DFT results

| formula | theory | remark | result |
|---|---|---|---|
| one C atom on free-standing monolayer h-BN with a divacancy | HSE06-D3(BJ) on r²SCAN+rVV10 geometries | r2SCAN+rVV10 missed the one such barrier measured; the top is a crossing of two spin states, not a saddle; partly strain, at r2SCAN+rVV10's lattice constant | relative energy of the penetration transition state, pristine-sheet adatom reference -7.86 eV |
| one Cl atom on free-standing graphene with a single C vacancy | RPBE-D3(0) on r²SCAN+rVV10 geometries | barely checked against measurements | change in adsorption energy from the pristine sheet to the deepest site, negative if more strongly bound -2.18 eV |
| single Sr atom on freestanding 1T-SnS₂ monolayer with two S vacancies at nearest sites on opposite faces | RPBE on r²SCAN+rVV10 geometries | the same calculation in r2SCAN+rVV10 missed its lab check; may not be converged | transition-state energy of through-layer migration, adatom on the pristine layer as reference 1.22 eV |
| single Bi atom on freestanding 1T-ZrS₂ monolayer with one S vacancy in the top S layer | rev-vdW-DF2 on r²SCAN+rVV10 geometries | the same calculation in r2SCAN+rVV10 missed its lab check; may not be converged | relative energy of the deepest site (zero: adatom on pristine sheet) -1.87 eV; transition-state energy of through-layer migration, adatom on the pristine layer as reference 1.60 eV |